First-principles data

DD-PBE0 on HSE06 geometries predicts that Li on Al's site next to Sc on Al's site in wurtzite AlN (P63mc) (charge +1, spin 3/2, about Cs symmetry) has a net spin on all the Al atoms of 0.01 electrons, a net spin on all the Li atoms of 0.12 electrons, a net spin on all the N atoms of 2.87 electrons and a net spin on all the Sc atoms of 0.00 electrons. r²SCAN on HSE06 geometries gives the fluorine–nitrogen complex (F_O–N_O) in theta-Al2O3 (net charge -1, electron spin 1/2, host O sites with 3 bonds to Al averaging 1.83 Å and 4 averaging 1.93 Å, symmetry close to C1) (remark: this charge is never the stable one) a net spin on all the Al atoms of 0.56 electrons, a net spin on all the F atoms of 0.08 electrons, a net spin on all the N atoms of 0.00 electrons and a net spin on all the O atoms of 0.37 electrons.